Relaxed structures from a DFT study of these cases:
- an O vacancy with added H and F near the interface of amorphous SiO2 on amorphous InGaZnO4
- an O vacancy near the interface of amorphous SiO2 on amorphous InGaZnO4

They can include metastable forms and reference structures, such as a clean host or a free molecule. Learned potentials proposed many of the starting structures, and made any amorphous part.

A periodic cell (FGa20HIn20O149Si35Zn20), relaxed in r2SCAN:
246
Lattice="11 0 0 0 11 0 0 0 26.3236" pbc="T T T"
Si 9.245 9.971 0.145
O 7.553 9.842 0.168
O 6.816 1.841 0.376
O 4.661 3.553 0.544
O 1.496 7.457 0.51
O 9.648 0.424 0.611
Zn 0.513 5.678 0.586
Ga 6.296 0.128 0.736
Zn 8.888 2.111 0.654
O 2.12 2.562 0.746
In 5.233 5.655 0.807
O 2.16 10.487 0.808
O 9.376 5.72 1.103
F 6.722 7.307 1.138
O 9.942 8.849 1.129
H 9.118 4.86 1.593
Ga 0.866 8.638 1.976
Zn 2.937 3.878 2.068
In 8.723 7.448 2.149
In 1.905 0.995 2.209
O 9.058 3.366 2.17
O 1.026 4.753 2.248
O 6.033 10.768 2.487
O 4.268 5.354 2.654
Zn 4.604 9.363 2.772
O 2.614 8.411 2.865
Ga 10.725 3.583 2.96
O 10.818 7.404 3.127
O 0.684 10.198 3.14
O 6.007 2.858 3.155
O 0.381 1.939 3.273
O 3.495 10.899 3.35
O 3.092 2.504 3.468
Zn 7.864 2.528 3.501
Zn 3.639 6.957 3.721
Ga 5.585 4.541 3.774
O 8.126 8.574 3.789
O 7.065 5.656 3.918
Zn 7.386 10.326 3.888
In 5.025 1.217 4.006
Zn 0.733 5.906 4.066
O 8.554 0.859 4.232
Ga 2.206 9.831 4.174
O 5.105 8.177 4.262
O 10.356 4.482 4.576
In 10.626 0.593 4.696
In 9.927 8.215 4.91
O 2.421 6.127 4.954
Zn 6.803 7.4 4.956
Ga 2.566 2.205 5.225
O 6.125 10.886 5.285
O 1.743 0.561 5.394
O 4.785 4.594 5.443
In 8.38 4.936 5.464
O 7.28 3.137 5.582
O 2.669 9.009 5.723
O 10.68 9.838 5.844
O 4.275 1.904 5.928
O 8.597 6.954 5.954
Zn 4.993 9.308 5.978
O 0.205 6.973 6.116
O 10.104 1.838 6.349
O 1.874 3.566 6.306
Ga 3.18 4.987 6.301
In 7.916 1.236 6.386
Zn 10.871 3.629 6.432
Ga 1.909 7.53 6.539
Ga 5.632 3.496 6.737
O 6.195 7.931 6.949
O 9.452 4.758 7.348
In 1.975 10.484 7.263
O 8.192 10.457 7.413
O 3.038 6.393 7.464
Ga 10.002 6.62 7.546
O 6.135 1.815 7.636
O 4.234 10.139 7.597
Ga 4.503 0.957 7.676
O 6.607 4.903 7.653
Zn 10.047 9.822 7.708
O 4.015 3.907 7.907
Ga 7.516 8.809 7.89
O 2.736 1.272 8.181
O 1.561 8.61 8.185
O 9.218 8.12 8.342
Zn 10.344 1.643 8.396
Ga 2.391 3.041 8.446
Zn 5.643 6.591 8.367
O 8.479 2.207 8.484
O 0.328 10.999 8.517
Ga 7.954 4.02 8.633
O 0.545 3.249 8.746
O 0.365 6.148 8.799
Ga 6.8 1.466 9.44
In 2.281 6.96 9.418
O 4.347 7.624 9.506
O 6.833 9.111 9.592
O 5.011 0.718 9.709
Ga 10.765 4.667 9.676
In 4.748 9.609 9.75
Zn 4.826 4.108 9.848
O 6.61 3.302 9.943
O 8.934 4.893 9.962
Zn 0.923 9.653 10.009
O 3.112 3.038 10.245
O 6.274 6.102 10.433
O 3.474 5.555 10.594
O 2.832 10.119 10.753
O 7.658 0.696 10.879
In 8.351 9.618 10.904
O 10.299 10.323 10.878
In 3.132 1.128 10.977
O 1.374 8.006 11.098
Ga 7.914 5.849 11.235
O 0.527 4.973 11.336
Ga 4.77 6.734 11.322
O 9.759 2.519 11.424
Zn 2.353 4.266 11.536
O 8.953 7.305 11.673
Ga 10.562 0.897 11.832
In 7.728 2.67 11.823
O 1.259 1.603 11.968
O 4.752 8.505 12.04
O 5.695 2.518 12.36
In 0.123 6.914 12.352
Zn 10.562 3.839 12.616
O 7.597 4.65 12.604
In 2.682 8.938 12.726
O 7.567 9.477 12.833
O 3.589 1.113 13.06
O 4.558 5.728 13.085
O 9.915 0.07 13.425
O 2.172 6.871 13.394
Si 5.093 1.538 13.54
O 2.446 4.171 13.468
Ga 5.745 9.203 13.519
O 5.919 0.137 13.649
O 10.223 5.505 13.647
Zn 8.501 7.903 13.558
Zn 7.899 0.216 13.708
O 10.396 8.4 13.707
O 1.36 10.175 13.763
In 5.937 4.221 13.899
Si 3.102 5.63 13.894
In 1.886 2.032 13.989
O 8.202 2.113 14.017
O 10.846 2.7 14.151
Si 10.826 9.898 14.151
O 6.618 7.752 14.394
O 4.058 9.22 14.5
O 5.082 2.53 14.792
Si 9.451 2.563 14.977
Si 9.743 5.467 15.188
O 8.634 6.658 15.404
O 9.079 4.041 15.546
O 6.34 5.296 15.544
O 3.402 5.659 15.486
Si 6.98 6.731 15.614
O 10.37 10.043 15.719
O 2.087 2.03 15.973
O 0.019 5.72 16.133
Si 4.033 9.702 16.063
O 9.709 1.569 16.224
O 5.357 10.611 16.245
O 7.885 10.779 16.431
O 2.723 10.526 16.503
Si 9.489 0.026 16.646
Si 3.573 5.123 17.007
O 6.635 7.41 17.037
Si 2.452 1.012 17.136
O 4.375 3.747 17.06
O 4.205 8.471 17.084
Si 6.498 0.198 17.199
O 6.302 1.795 17.374
O 2.075 4.956 17.628
Si 0.571 5.545 17.626
Si 4.951 2.531 17.921
Si 5.239 7.505 17.857
O 3.776 1.422 18.004
O 4.43 6.119 17.965
O 1.251 0.942 18.222
O 9.889 10.794 18.188
O 0.583 7.034 18.275
O 10.576 4.596 18.495
O 6.457 10.529 18.673
Si 10.896 0.738 19.045
O 10.067 2.111 19.291
O 5.713 8.075 19.309
O 5.356 3.101 19.397
O 2.619 8.158 19.594
Si 1.178 7.421 19.71
Si 10.336 3.621 19.757
Si 5.889 9.603 19.855
O 3.111 4.007 20.401
O 4.388 9.993 20.35
O 0.243 0.067 20.468
O 0.185 8.428 20.497
Si 4.694 3.869 20.634
O 1.378 6.069 20.564
O 0.64 3.564 20.698
O 9.113 4.172 20.701
O 5.233 5.39 20.835
Si 3.348 8.872 20.86
Si 1.787 4.605 21.077
O 6.822 9.754 21.157
Si 0.617 9.762 21.326
O 4.043 7.691 21.75
O 2.195 9.644 21.691
O 4.957 3.056 22.008
Si 5.013 6.434 22.046
Si 8.822 4.002 22.278
O 6.493 6.97 22.374
O 7.54 3.073 22.529
O 6.098 0.839 22.681
O 1.956 4.738 22.675
O 10.853 9.829 22.731
Si 6.789 10.378 22.666
O 8.909 8.068 22.849
Si 6.109 2.419 22.933
O 10.15 3.467 23.025
O 8.527 5.439 23.065
O 8.352 10.637 23.058
Si 7.838 6.937 23.216
O 4.402 5.604 23.332
Si 9.447 9.511 23.408
O 6.084 9.387 23.701
Si 2.942 5.107 23.883
O 5.783 2.758 24.483
Si 10.586 3.449 24.59
O 2.369 6.399 24.696
O 0.783 2.402 24.808
O 2.984 3.776 24.817
O 7.54 6.979 24.832
O 9.687 9.467 24.994
O 3.013 0.988 25.121
O 2.803 9.124 25.077
O 10.866 4.971 25.18
O 9.185 3.127 25.37
Si 2.283 2.43 25.458
In 8.634 5.238 25.48
In 6.065 8.508 25.522
Si 2.71 7.618 25.713
Si 3.166 10.529 25.875
Si 5.976 3.108 26.049
O 6.84 4.512 26.218
O 4.286 7.344 26.219
O 4.786 10.335 26.267

A periodic cell (FGa20HIn20O149Si35Zn20, charge +2), relaxed in r2SCAN:
246
Lattice="11 0 0 0 11 0 0 0 26.3236" pbc="T T T"
O 7.548 9.796 0.186
Si 9.251 9.963 0.154
O 6.765 1.828 0.372
Zn 8.822 2.054 0.511
O 4.666 3.641 0.518
Zn 0.44 5.729 0.608
O 1.571 7.431 0.554
Ga 6.292 0.1 0.739
O 9.582 0.409 0.7
O 2.192 2.515 0.733
In 5.312 5.66 0.819
O 2.126 10.415 0.806
O 9.435 5.785 1.068
O 10.011 8.87 1.11
F 6.738 7.262 1.175
H 8.761 4.213 1.873
Ga 0.955 8.683 1.939
Zn 2.955 3.869 2.041
In 8.849 7.42 2.088
In 1.895 0.985 2.191
O 9.022 3.312 2.177
O 1.06 4.747 2.229
O 6.046 10.751 2.489
O 4.318 5.374 2.627
Zn 4.606 9.376 2.802
O 2.691 8.437 2.865
Ga 10.778 3.61 2.954
O 5.987 2.831 3.125
O 10.889 7.432 3.118
O 0.723 10.208 3.132
O 0.294 1.913 3.169
O 3.497 10.927 3.32
O 3.052 2.521 3.469
Zn 7.807 2.456 3.598
Zn 3.655 6.957 3.738
O 8.167 8.544 3.662
Ga 5.581 4.511 3.772
O 7.081 5.588 3.87
Zn 7.395 10.28 3.893
In 5.025 1.193 4.014
Zn 0.734 5.919 4.088
O 8.561 0.815 4.247
O 5.149 8.146 4.239
Ga 2.226 9.861 4.189
O 10.331 4.489 4.532
In 10.647 0.601 4.685
O 2.44 6.11 4.933
Zn 6.833 7.384 4.89
In 9.938 8.217 4.876
Ga 2.594 2.213 5.246
O 6.104 10.83 5.253
O 1.764 0.565 5.376
O 4.797 4.588 5.43
O 7.305 3.101 5.536
In 8.345 4.936 5.5
O 2.714 9.004 5.705
O 8.572 6.966 5.839
O 10.709 9.828 5.794
O 4.313 1.915 5.916
Zn 5.008 9.274 6.006
O 0.216 6.962 6.078
O 10.138 1.846 6.33
O 1.882 3.585 6.282
Ga 3.197 4.995 6.307
In 7.975 1.246 6.432
Zn 10.892 3.638 6.441
Ga 1.919 7.538 6.53
Ga 5.623 3.478 6.739
O 6.218 7.921 6.952
O 9.486 4.779 7.303
O 8.247 10.41 7.319
In 2.014 10.478 7.272
O 3.065 6.415 7.444
O 6.161 1.803 7.622
O 6.664 4.886 7.571
Ga 10.072 6.601 7.553
O 4.241 10.137 7.606
Ga 4.524 0.949 7.705
Zn 10.099 9.786 7.682
O 4.03 3.919 7.892
Ga 7.539 8.809 7.89
O 2.746 1.301 8.112
O 1.536 8.6 8.137
O 9.243 8.089 8.271
Zn 10.373 1.638 8.417
Zn 5.664 6.611 8.381
O 8.506 2.217 8.462
Ga 2.406 3.052 8.458
O 0.348 10.991 8.491
Ga 7.958 4.024 8.64
O 0.555 3.253 8.732
O 0.421 6.112 8.775
In 2.296 6.99 9.414
Ga 6.787 1.492 9.457
O 4.351 7.653 9.5
O 6.874 9.159 9.584
O 5.004 0.74 9.696
Ga 10.782 4.662 9.695
In 4.777 9.624 9.806
O 6.616 3.328 9.916
Zn 4.831 4.123 9.886
O 8.949 4.948 9.912
Zn 0.919 9.701 10.05
O 3.118 3.048 10.237
O 6.275 6.121 10.39
O 3.486 5.567 10.575
O 2.834 10.151 10.747
O 7.652 0.726 10.87
O 10.29 10.401 10.856
In 3.125 1.155 11.022
In 8.354 9.664 10.963
O 1.371 8.034 11.074
Ga 7.921 5.878 11.213
O 0.533 5.002 11.339
Ga 4.777 6.752 11.323
O 9.753 2.571 11.406
Zn 2.358 4.288 11.538
O 8.94 7.345 11.657
Ga 10.557 0.953 11.857
In 7.727 2.665 11.865
O 1.257 1.66 11.973
O 4.772 8.544 12.016
O 5.675 2.54 12.327
In 0.132 6.95 12.358
Zn 10.546 3.886 12.627
O 7.589 4.673 12.569
In 2.691 8.966 12.744
O 7.581 9.514 12.882
O 3.581 1.143 13.083
O 4.565 5.762 13.064
O 9.902 0.102 13.422
O 2.182 6.902 13.372
Si 5.095 1.572 13.533
O 2.455 4.204 13.46
Ga 5.748 9.231 13.531
O 5.918 0.17 13.637
O 10.212 5.552 13.643
Zn 8.502 7.913 13.572
O 10.397 8.438 13.69
O 1.353 10.214 13.732
Zn 7.891 0.223 13.852
In 5.947 4.263 13.903
Si 3.111 5.663 13.889
In 1.882 2.082 14.011
O 8.197 2.144 14.024
O 10.835 2.73 14.14
Si 10.825 9.934 14.144
O 6.596 7.756 14.373
O 4.055 9.242 14.49
O 5.103 2.571 14.776
Si 9.448 2.604 14.985
Si 9.74 5.511 15.193
O 8.628 6.705 15.397
O 9.073 4.084 15.538
O 3.418 5.688 15.474
O 6.351 5.32 15.551
Si 6.971 6.764 15.615
O 10.375 10.08 15.712
O 2.074 2.076 15.987
O 0.017 5.755 16.133
Si 4.023 9.729 16.06
O 9.712 1.606 16.223
O 5.362 10.621 16.227
O 7.885 10.819 16.384
O 2.717 10.568 16.477
Si 9.492 0.06 16.642
O 4.377 3.768 17.048
Si 3.575 5.145 16.999
O 6.619 7.458 17.026
Si 2.442 1.042 17.139
O 4.183 8.501 17.084
Si 6.496 0.216 17.186
O 6.296 1.811 17.36
O 2.075 4.974 17.61
Si 0.573 5.568 17.626
Si 4.949 2.551 17.911
Si 5.225 7.535 17.854
O 3.771 1.443 18
O 4.428 6.143 17.956
O 1.237 0.959 18.22
O 9.867 10.83 18.187
O 0.593 7.053 18.279
O 10.58 4.619 18.496
O 6.467 10.54 18.656
Si 10.883 0.766 19.049
O 10.057 2.14 19.305
O 5.701 8.099 19.308
O 5.358 3.119 19.387
O 2.625 8.177 19.604
Si 1.184 7.439 19.715
Si 10.335 3.651 19.763
Si 5.884 9.628 19.845
O 3.11 4.013 20.411
O 4.388 10.019 20.355
O 0.231 0.085 20.469
O 0.187 8.442 20.501
Si 4.696 3.889 20.62
O 1.389 6.088 20.574
O 0.637 3.584 20.708
O 9.127 4.224 20.724
O 5.224 5.415 20.819
Si 3.348 8.897 20.867
Si 1.788 4.621 21.079
O 6.812 9.784 21.157
Si 0.615 9.78 21.32
O 2.191 9.666 21.699
O 4.045 7.717 21.768
O 4.977 3.087 22.003
Si 5.006 6.449 22.033
Si 8.838 4.018 22.293
O 6.493 6.974 22.375
O 7.566 3.072 22.527
O 6.087 0.862 22.723
O 1.957 4.754 22.685
O 10.84 9.84 22.725
Si 6.771 10.4 22.662
Si 6.124 2.448 22.921
O 8.9 8.063 22.913
O 10.165 3.474 23.038
O 8.522 5.435 23.142
O 8.33 10.64 23.077
Si 7.818 6.932 23.237
O 4.418 5.603 23.33
Si 9.441 9.527 23.407
O 6.047 9.411 23.7
Si 2.981 5.045 23.875
O 5.821 2.829 24.478
Si 10.604 3.467 24.593
O 3.025 3.67 24.754
O 2.444 6.279 24.806
O 0.764 2.383 24.853
O 7.47 6.976 24.855
O 9.695 9.522 24.997
O 2.998 0.909 25.127
O 2.857 9.04 25.091
O 10.892 4.98 25.178
Si 2.29 2.373 25.434
O 9.187 3.174 25.38
In 8.681 5.293 25.523
In 6.072 8.521 25.488
Si 2.771 7.546 25.746
Si 3.156 10.459 25.882
Si 5.981 3.136 26.043
O 4.375 7.31 26.241
O 6.898 4.503 26.307
O 4.779 10.272 26.311

A periodic cell (FGa20HIn20O149Si35Zn20, charge +2), relaxed in HSE06:
246
Lattice="11 0 0 0 11 0 0 0 26.3236" pbc="T T T"
O 7.493 9.739 0.125
Si 9.181 9.923 0.106
O 6.727 1.825 0.325
O 9.521 0.386 0.549
O 4.619 3.599 0.49
O 1.49 7.48 0.53
Zn 8.825 2.1 0.601
Zn 0.404 5.694 0.564
Ga 6.295 0.093 0.669
O 2.141 2.454 0.706
In 5.24 5.621 0.745
O 2.224 10.382 0.804
O 9.466 5.958 0.929
F 6.653 7.205 1.218
O 9.871 8.885 1.183
Ga 0.656 8.619 1.927
Zn 2.945 3.785 2.004
In 8.699 7.346 2.114
H 2.987 8.758 2.119
In 1.913 0.922 2.152
O 9.051 3.149 2.205
O 1.031 4.684 2.201
O 6.224 10.883 2.455
O 4.337 5.302 2.596
O 2.532 8.281 2.826
Ga 10.692 3.526 2.873
O 10.791 7.37 3.13
O 0.736 10.153 3.097
O 6.023 2.826 3.177
O 3.565 10.743 3.246
O 0.441 1.904 3.265
Zn 5.125 9.496 3.301
O 3.129 2.389 3.424
Zn 7.87 2.451 3.521
Zn 3.662 6.836 3.697
O 8.126 8.511 3.708
Ga 5.632 4.512 3.762
In 5.004 1.202 3.935
O 7.124 5.588 3.891
Zn 0.732 5.825 3.995
Zn 7.53 10.328 3.954
Ga 2.229 9.875 4.192
O 5.123 7.911 4.297
O 8.574 0.844 4.402
O 10.366 4.422 4.52
In 10.679 0.613 4.702
O 2.408 6.074 4.902
In 9.919 8.177 4.884
Zn 6.843 7.309 4.997
O 5.858 10.531 5
Ga 2.623 2.159 5.217
O 1.822 0.487 5.356
O 4.816 4.571 5.419
In 8.453 4.895 5.42
O 7.337 3.129 5.598
O 2.722 8.935 5.657
O 10.712 9.811 5.738
O 4.354 1.861 5.874
O 8.601 6.911 5.876
O 0.199 6.954 6.076
Zn 4.901 9.122 6.092
O 1.922 3.547 6.212
Ga 3.205 4.962 6.272
O 10.257 1.833 6.384
Zn 10.947 3.655 6.432
In 8.128 1.374 6.531
Ga 1.898 7.495 6.508
Ga 5.67 3.484 6.731
O 6.237 7.907 6.997
O 8.222 10.422 7.2
O 9.495 4.765 7.301
In 2.019 10.447 7.282
O 3.024 6.363 7.423
Ga 10.038 6.606 7.536
O 6.185 1.767 7.616
O 6.633 4.877 7.65
Zn 10.082 9.81 7.619
O 4.217 10.125 7.627
Ga 4.527 0.939 7.661
O 4.039 3.874 7.877
Ga 7.539 8.861 7.893
O 2.742 1.295 8.033
O 1.571 8.579 8.108
O 9.234 8.124 8.242
Zn 5.726 6.595 8.439
Zn 10.452 1.656 8.483
O 8.558 2.235 8.493
Ga 2.439 3.025 8.469
O 0.348 10.951 8.496
O 0.602 3.286 8.731
Ga 7.969 4.024 8.65
O 0.396 6.154 8.777
In 2.303 6.985 9.395
Ga 6.726 1.49 9.473
O 4.353 7.648 9.5
O 6.872 9.222 9.576
O 4.967 0.73 9.683
Ga 10.795 4.693 9.679
In 4.754 9.618 9.805
O 6.619 3.314 9.924
Zn 4.828 4.092 9.859
O 8.961 4.931 9.924
Zn 0.902 9.681 10.078
O 3.122 3.006 10.247
O 6.301 6.152 10.425
O 3.503 5.551 10.55
O 7.635 0.734 10.848
O 2.835 10.145 10.768
O 10.276 10.405 10.877
In 8.334 9.709 10.975
In 3.133 1.135 11.077
O 1.375 8.006 11.074
Ga 7.939 5.854 11.232
O 0.538 4.987 11.333
Ga 4.777 6.736 11.328
O 9.762 2.525 11.438
Zn 2.367 4.289 11.523
O 8.963 7.307 11.679
Ga 10.572 0.925 11.921
In 7.741 2.632 11.875
O 1.272 1.624 12.018
O 4.757 8.518 12.031
O 5.695 2.498 12.328
In 0.126 6.93 12.363
Zn 10.558 3.862 12.626
O 7.586 4.634 12.563
In 2.689 8.925 12.76
O 7.573 9.499 12.874
O 3.594 1.152 13.117
O 4.563 5.732 13.059
O 2.189 6.872 13.364
O 9.908 0.053 13.459
Si 5.118 1.556 13.546
O 2.462 4.184 13.45
Ga 5.743 9.209 13.54
O 10.224 5.521 13.649
Zn 8.502 7.9 13.569
O 5.92 0.146 13.656
O 10.399 8.397 13.713
O 1.351 10.148 13.748
Zn 7.89 0.185 13.919
In 5.96 4.25 13.897
Si 3.115 5.639 13.889
In 1.901 2.099 14.038
O 8.22 2.106 14.021
O 10.845 2.703 14.145
Si 10.829 9.885 14.176
O 6.614 7.758 14.395
O 4.056 9.223 14.498
O 5.146 2.566 14.774
Si 9.46 2.571 14.986
Si 9.742 5.478 15.193
O 8.63 6.667 15.393
O 9.078 4.05 15.532
O 6.347 5.313 15.532
O 3.408 5.656 15.471
Si 6.981 6.745 15.621
O 10.366 10.037 15.739
O 2.058 2.014 16.004
O 0.008 5.724 16.14
Si 4.026 9.698 16.069
O 9.72 1.57 16.219
O 5.357 10.599 16.236
O 7.877 10.813 16.388
O 2.719 10.522 16.503
Si 9.489 0.034 16.657
O 4.346 3.733 17.042
Si 3.562 5.12 16.999
O 6.633 7.417 17.039
O 4.202 8.461 17.073
Si 6.484 0.195 17.199
Si 2.429 0.993 17.161
O 6.273 1.785 17.378
O 2.063 4.964 17.608
Si 0.559 5.549 17.634
Si 4.922 2.526 17.916
O 4.43 6.111 17.943
Si 5.233 7.498 17.853
O 3.754 1.413 18.012
O 1.228 0.902 18.241
O 9.849 10.812 18.201
O 0.579 7.039 18.27
O 10.564 4.605 18.504
O 6.455 10.506 18.656
Si 10.868 0.739 19.068
O 10.054 2.121 19.298
O 5.697 8.067 19.303
O 5.32 3.107 19.383
O 2.606 8.167 19.6
Si 1.171 7.423 19.705
Si 10.302 3.635 19.765
Si 5.881 9.591 19.846
O 3.059 3.96 20.419
O 4.389 9.977 20.37
O 0.194 0.059 20.491
O 1.382 6.067 20.547
O 0.171 8.419 20.491
Si 4.644 3.846 20.624
O 0.591 3.579 20.72
O 9.081 4.189 20.716
O 5.154 5.372 20.834
Si 3.328 8.872 20.87
Si 1.751 4.604 21.076
O 6.83 9.756 21.137
Si 0.589 9.747 21.327
O 2.168 9.647 21.692
O 4.006 7.683 21.767
O 4.929 3.02 21.982
Si 4.955 6.41 22.043
Si 8.791 3.976 22.286
O 6.449 6.91 22.371
O 7.511 3.043 22.501
Si 6.759 10.35 22.647
O 6.09 0.816 22.7
O 1.905 4.763 22.676
O 10.809 9.767 22.729
Si 6.085 2.398 22.899
O 8.859 7.986 22.894
O 10.113 3.412 23.016
O 8.477 5.38 23.149
O 8.305 10.552 23.12
Si 7.769 6.869 23.241
O 4.352 5.585 23.344
Si 9.416 9.43 23.413
O 5.985 9.361 23.639
Si 2.908 5.04 23.88
O 5.742 2.776 24.442
Si 10.543 3.407 24.574
O 0.709 2.321 24.826
O 2.939 3.665 24.755
O 2.377 6.276 24.814
O 7.401 6.938 24.846
O 9.677 9.367 25.004
O 2.962 0.894 25.08
O 2.834 9.038 25.052
O 10.867 4.903 25.156
Si 2.228 2.339 25.403
O 9.13 3.132 25.355
In 6.014 8.497 25.427
In 8.642 5.227 25.548
Si 2.701 7.56 25.728
Si 3.177 10.455 25.831
Si 5.934 3.105 25.997
O 6.801 4.503 26.21
O 4.299 7.304 26.244
O 4.8 10.278 26.216

A periodic cell (FGa20HIn20O149Si35Zn20, charge +2), relaxed in HSE06:
246
Lattice="11 0 0 0 11 0 0 0 26.3236" pbc="T T T"
Si 9.241 9.969 0.122
O 7.539 9.8 0.169
O 6.749 1.84 0.369
Zn 8.806 2.065 0.484
O 4.667 3.661 0.501
O 9.57 0.419 0.64
Zn 0.43 5.745 0.599
O 1.585 7.445 0.556
Ga 6.281 0.105 0.721
O 2.198 2.506 0.726
In 5.306 5.665 0.814
O 2.16 10.429 0.809
O 9.422 5.809 1.054
O 10.011 8.895 1.087
F 6.739 7.25 1.17
H 8.766 4.219 1.867
Ga 0.974 8.693 1.942
Zn 2.943 3.864 2.043
In 8.866 7.455 2.054
In 1.899 0.987 2.19
O 9.018 3.32 2.17
O 1.041 4.742 2.217
O 6.033 10.747 2.467
O 4.322 5.37 2.621
Zn 4.603 9.383 2.826
Ga 10.772 3.602 2.947
O 2.692 8.445 2.876
O 10.886 7.447 3.104
O 0.735 10.218 3.114
O 0.282 1.904 3.154
O 5.965 2.816 3.153
O 3.49 10.934 3.34
O 3.023 2.515 3.468
Zn 7.797 2.477 3.603
O 8.169 8.549 3.628
Zn 3.644 6.955 3.744
Ga 5.558 4.498 3.784
O 7.059 5.556 3.885
Zn 7.399 10.295 3.869
In 5.02 1.18 4.026
Zn 0.726 5.919 4.069
Ga 2.214 9.871 4.197
O 8.551 0.833 4.252
O 5.139 8.138 4.251
O 10.325 4.488 4.52
In 10.634 0.613 4.676
Zn 6.831 7.373 4.846
O 2.424 6.109 4.934
In 9.92 8.204 4.858
Ga 2.584 2.199 5.247
O 6.096 10.814 5.23
O 1.74 0.558 5.381
O 4.772 4.574 5.44
O 7.31 3.116 5.547
In 8.348 4.943 5.493
O 2.675 9.008 5.713
O 10.65 9.835 5.747
O 8.551 6.966 5.795
O 4.299 1.899 5.907
Zn 5.026 9.271 6.017
O 0.199 6.982 6.079
O 10.134 1.852 6.324
O 1.872 3.579 6.266
Ga 3.171 4.988 6.308
In 7.984 1.273 6.438
Zn 10.885 3.646 6.433
Ga 1.901 7.541 6.539
Ga 5.616 3.493 6.75
O 6.229 7.94 6.982
O 9.482 4.803 7.292
In 2.01 10.477 7.28
O 8.228 10.451 7.341
O 3.019 6.399 7.45
O 6.147 1.816 7.613
O 6.649 4.886 7.59
Ga 10.076 6.611 7.558
Zn 10.084 9.805 7.639
O 4.232 10.143 7.601
Ga 4.514 0.953 7.692
O 4.008 3.905 7.896
Ga 7.538 8.843 7.902
O 2.736 1.299 8.089
O 1.544 8.605 8.148
O 9.236 8.104 8.233
Zn 10.371 1.645 8.414
Zn 5.698 6.635 8.409
O 8.497 2.233 8.453
Ga 2.398 3.036 8.472
O 0.336 10.983 8.481
Ga 7.945 4.026 8.644
O 0.553 3.265 8.731
O 0.41 6.131 8.79
Ga 6.762 1.509 9.449
In 2.297 6.997 9.419
O 4.345 7.662 9.51
O 6.871 9.183 9.596
O 4.994 0.738 9.682
Ga 10.782 4.674 9.694
In 4.762 9.63 9.789
O 6.603 3.334 9.917
Zn 4.809 4.104 9.877
O 8.948 4.933 9.911
Zn 0.908 9.694 10.062
O 3.101 3.024 10.25
O 6.292 6.153 10.402
O 3.497 5.566 10.569
O 7.642 0.753 10.848
O 2.841 10.155 10.758
O 10.28 10.413 10.869
In 8.334 9.728 10.965
In 3.127 1.147 11.062
O 1.373 8.022 11.087
Ga 7.931 5.867 11.218
O 0.529 4.995 11.34
Ga 4.782 6.752 11.324
O 9.758 2.546 11.44
Zn 2.359 4.302 11.535
O 8.963 7.309 11.676
Ga 10.571 0.94 11.902
In 7.737 2.652 11.873
O 1.27 1.635 12.016
O 4.76 8.529 12.037
O 5.697 2.523 12.33
In 0.125 6.942 12.367
Zn 10.55 3.876 12.637
O 7.586 4.653 12.559
In 2.695 8.938 12.757
O 7.577 9.518 12.869
O 3.598 1.169 13.104
O 4.571 5.748 13.063
O 9.914 0.073 13.45
O 2.194 6.887 13.372
Si 5.119 1.574 13.543
O 2.468 4.201 13.459
Ga 5.75 9.226 13.535
Zn 8.504 7.915 13.559
O 5.925 0.166 13.653
O 10.23 5.537 13.658
O 10.398 8.416 13.71
O 1.359 10.162 13.746
Zn 7.898 0.207 13.9
In 5.964 4.268 13.9
Si 3.124 5.655 13.892
In 1.904 2.11 14.03
O 8.226 2.128 14.028
O 10.853 2.721 14.153
Si 10.834 9.904 14.167
O 6.627 7.777 14.396
O 4.068 9.243 14.501
O 5.145 2.582 14.773
Si 9.467 2.59 14.992
Si 9.752 5.497 15.202
O 8.643 6.686 15.404
O 9.09 4.068 15.545
O 6.359 5.332 15.534
O 3.423 5.676 15.474
Si 6.994 6.764 15.622
O 10.379 10.059 15.733
O 2.088 2.043 15.996
O 0.023 5.745 16.145
Si 4.041 9.721 16.069
O 9.73 1.59 16.226
O 5.371 10.622 16.24
O 7.893 10.828 16.392
O 2.736 10.547 16.504
Si 9.503 0.051 16.654
Si 3.583 5.143 17
O 6.646 7.439 17.039
O 4.373 3.76 17.053
O 4.216 8.488 17.079
Si 6.503 0.219 17.196
Si 2.452 1.022 17.154
O 6.294 1.809 17.379
O 2.085 4.986 17.613
Si 0.581 5.567 17.634
Si 4.944 2.548 17.921
O 4.446 6.137 17.948
Si 5.249 7.523 17.853
O 3.773 1.438 18.014
O 1.246 0.938 18.229
O 9.872 10.829 18.198
O 0.591 7.051 18.285
O 10.594 4.614 18.503
O 6.478 10.535 18.658
Si 10.892 0.759 19.058
O 10.076 2.137 19.308
O 5.716 8.094 19.305
O 5.346 3.121 19.392
O 2.623 8.174 19.602
Si 1.186 7.437 19.716
Si 10.341 3.649 19.765
Si 5.892 9.621 19.839
O 4.395 10.007 20.345
O 3.104 4.008 20.442
O 0.235 0.081 20.477
O 0.194 8.442 20.502
Si 4.691 3.884 20.629
O 1.393 6.089 20.573
O 0.634 3.591 20.719
O 9.124 4.215 20.716
O 5.218 5.408 20.82
Si 3.353 8.893 20.858
Si 1.781 4.626 21.092
O 6.818 9.788 21.146
Si 0.625 9.775 21.32
O 2.201 9.666 21.691
O 4.046 7.714 21.759
O 4.985 3.078 22.002
Si 4.999 6.444 22.028
Si 8.837 4.021 22.285
O 6.483 6.964 22.376
O 7.569 3.076 22.523
Si 6.789 10.403 22.647
O 6.106 0.862 22.721
O 1.936 4.773 22.696
O 10.855 9.822 22.726
Si 6.134 2.446 22.918
O 8.895 8.059 22.881
O 10.161 3.481 23.032
O 8.35 10.639 23.044
O 8.519 5.437 23.126
Si 7.818 6.931 23.219
O 4.399 5.604 23.319
Si 9.444 9.515 23.383
O 6.076 9.413 23.684
Si 2.969 5.052 23.877
O 5.826 2.826 24.471
Si 10.595 3.489 24.586
O 3.011 3.674 24.748
O 2.449 6.284 24.818
O 7.478 6.984 24.836
O 0.751 2.406 24.86
O 9.672 9.499 24.974
O 2.974 0.913 25.106
O 2.853 9.047 25.088
O 10.874 5 25.168
Si 2.278 2.377 25.427
O 9.182 3.203 25.372
In 8.672 5.307 25.517
In 6.077 8.529 25.462
Si 2.779 7.557 25.745
Si 3.159 10.471 25.865
Si 5.978 3.149 26.031
O 4.385 7.318 26.227
O 6.888 4.517 26.289
O 4.785 10.29 26.264
